Computed values

Task: estimate the HSE06 hybrid DFT result for the C_N-C_N associate in wurtzite AlN (P63mc) (charge -1, spin 1/2, about Cs symmetry, nucleus: Al with 2 N at 1.89 Å and 2 C at 1.94 to 1.97 Å, 1.97 Å from the atom with the most spin).
Answer: ²⁷Al nuclear quadrupole coupling constant (NQCC) -4.29 MHz, EFG asymmetry (Vxx − Vyy)/Vzz 0.88, local spin population from Voronoi analysis 0.037 electrons, Ns↑ − Ns↓ in the atom's PAW sphere -0.006 electrons, atomic p spin population ρp (PAW sphere) 0.029 electrons and d contribution to the site's PAW-sphere spin magnetisation 0.017 electrons

Q: What does HSE06 hybrid DFT give for the Na_Al defect in alpha-Al2O3 (charge 0, spin 1, about C1 symmetry, nucleus: Al with 6 O at 1.81 to 2.02 Å, 1.88 Å from the atom with the most spin, mean of 2 alike)?
A: The ²⁷Al nuclear quadrupole coupling constant (NQCC) is -4.98 MHz, the EFG asymmetry (Vxx − Vyy)/Vzz is 0.80, the local spin population from Voronoi analysis is -0.007 electrons, the Ns↑ − Ns↓ in the atom's PAW sphere is -0.003 electrons, the atomic p spin population ρp (PAW sphere) is -0.004 electrons and the d contribution to the site's PAW-sphere spin magnetisation is -0.001 electrons.